Simulation summary

DFT-r2SCAN run on KRh2GeAs (#63) finished: volumetric mass density = 5.98 g/cm3, energy relative to competing phases = 5 meV atom⁻¹, atomization energy per atom = 4.32 eV per atom, density of states at the Fermi level = 0.24 per eV per atom
optB86b-vdW run on CuTiS2 (#160) finished: volumetric mass density = 4.49 g/cm3, energy relative to competing phases = 60 meV atom⁻¹, density of states at the Fermi level = 0.53 per eV per atom
DFT-r2SCAN run on HgSiS3 (#62) finished: volumetric mass density = 4.35 g/cm3, energy relative to competing phases = 31 meV atom⁻¹, atomization energy per atom = 3.32 eV per atom
DFT-r2SCAN run on Cu3Te2 (#11) finished: volumetric mass density = 7.46 g/cm3, energy relative to competing phases = 24 meV atom⁻¹, atomization energy per atom = 3.30 eV per atom, density of states at the Fermi level = 0.39 per eV per atom
optB86b-vdW run on AgBi (#51) finished: volumetric mass density = 10.72 g/cm3, energy relative to competing phases = 64 meV atom⁻¹, density of states at the Fermi level = 0.38 per eV per atom
DFT-PBEsol run on HfTiNbC3 (#44) finished: volumetric mass density = 8.90 g/cm3, energy relative to competing phases = 25 meV atom⁻¹, density of states at the Fermi level = 0.30 per eV per atom
r²SCAN+rVV10 run on MgBe3Te4 (#121) finished: volumetric mass density = 4.66 g/cm3, energy relative to competing phases = 48 meV atom⁻¹, atomization energy per atom = 3.48 eV per atom
DFT-r2SCAN run on Sr2InPaO6 (#14) finished: volumetric mass density = 6.87 g/cm3, energy relative to competing phases = -10 meV atom⁻¹, atomization energy per atom = 6.08 eV per atom